At the BLYP level, the (11-20) surface of NiCo2Si6 (P-3m1) (5.6 Å film) shows a N(E) within ~0.2 eV of EF of 0.528 states/eV per atom.

According to LDA, Ti₂SiGe (C2/m, #12) has a N(E) within ~0.2 eV of EF of 0.523 states/eV per atom.

According to PBE, the (010) surface of TaNbAsP (Imm2) (6.8 Å film) has a N(E) within ~0.2 eV of EF of 0.636 states/eV per atom.

According to PBE, Ag₂PdSn (Pmmn, #59) has a N(E) within ~0.2 eV of EF of 0.328 states/eV per atom.

At the PBEsol level, LaIn3 (Pm-3m) shows a N(E) within ~0.2 eV of EF of 0.566 states/eV per atom and an avg. Fermi velocity vF of 4.615 10⁵ m/s.

According to LDA, W₃GeSi₅(010) (Fmm2, #42) (thickness t = 6.8 Å) has a N(E) within ~0.2 eV of EF of 0.681 states/eV per atom.

At the r2SCAN level, ZrTiSi₂(010) (Pmn2₁, #31) (thickness t = 20.3 Å) shows a N(E) within ~0.2 eV of EF of 0.436 states/eV per atom.

At the PBEsol level, the (100) surface of TaNb3O8 (Cmmm) (6.9 Å film) shows a N(E) within ~0.2 eV of EF of 0.374 states/eV per atom.

According to vdW-DF-cx, Hf2TiC3 (I4/mmm) has a N(E) within ~0.2 eV of EF of 0.140 states/eV per atom.

According to r2SCAN, a (100)-oriented film of CoFe (≈8 Å thick, Fe → Pt substitution at the outermost Fe sites) has a N(E) within ~0.2 eV of EF of 0.689 states/eV per atom and a largest atomic spin magnetic moment of 3.064 μB.

At the r2SCAN level, a (010) slab of lautite (CuAsS) (Pnma, #62) (thickness t = 7.5 Å) shows a N(E) within ~0.2 eV of EF of 0.286 states/eV per atom.

According to r2SCAN, CoCu(100) (C2/m, #12) (thickness t = 4.0 Å) has a N(E) within ~0.2 eV of EF of 0.783 states/eV per atom, a spin polarization near the Fermi level of -62.27 % and a largest atomic spin magnetic moment of 1.849 μB.

According to PBE, NbSiAs(100) (P4/nmm, #129) (thickness t = 5.2 Å) has a N(E) within ~0.2 eV of EF of 0.781 states/eV per atom.

At the vdW-DF-cx level, HfZr(101̄0) (R3̄m, #166) (thickness t = 6.4 Å) shows a N(E) within ~0.2 eV of EF of 1.356 states/eV per atom.

At the LDA level, Rh₃Al(0001) (P6₃/mmc, #194) (thickness t = 6.5 Å) shows a N(E) within ~0.2 eV of EF of 1.353 states/eV per atom.

At the PBE+D3(BJ) level, Ag2CuSb (Pmn21) shows a N(E) within ~0.2 eV of EF of 0.236 states/eV per atom.

At the rev-vdW-DF2 level, a two-dimensional (2D) nanosheet of Mn₂SeTe (P4mm, #99) (N = 2 layers) shows a N(E) within ~0.2 eV of EF of 0.653 states/eV per atom, a spin polarization near the Fermi level of 45.49 % and a largest atomic spin magnetic moment of 1.571 μB.

According to PW91, Cu2Sb-type MnAlGe(001) (P4/nmm, #129) (thickness t = 17.5 Å) has a N(E) within ~0.2 eV of EF of 0.467 states/eV per atom, a spin polarization near the Fermi level of -17.14 % and a largest atomic spin magnetic moment of 2.035 μB.

According to MS2, hcp Zn (P63/mmc) has a N(E) within ~0.2 eV of EF of 0.186 states/eV per atom and an avg. Fermi velocity vF of 14.89 10⁵ m/s.

At the r2SCAN level, IrCu₅Al₄(010) (C2/m, #12) (thickness t = 4.0 Å) shows a N(E) within ~0.2 eV of EF of 0.557 states/eV per atom.

According to r2SCAN, Co₃Ga(0001) (P6₃/mmc, #194) (thickness t = 4.0 Å) has a N(E) within ~0.2 eV of EF of 0.825 states/eV per atom, a spin polarization near the Fermi level of -66.46 % and a largest atomic spin magnetic moment of 1.885 μB.

According to PBE+D3(BJ), a two-dimensional (2D) nanosheet of TiZrNTe₂ (R3m, #160) (number of layers: 1) has a N(E) within ~0.2 eV of EF of 0.401 states/eV per atom.

At the PBEsol level, AgCuAl(112̄0) (P3m1, #156) (thickness t = 5.6 Å) shows a N(E) within ~0.2 eV of EF of 0.388 states/eV per atom.

According to PBEsol, a (001)-oriented film of Cr (≈10 Å thick, Cr → Mn substitution at the outermost Cr sites) (remark: doubtful) has a N(E) within ~0.2 eV of EF of 0.572 states/eV per atom, a spin polarization near the Fermi level of 5.66 % and a largest atomic spin magnetic moment of 3.334 μB.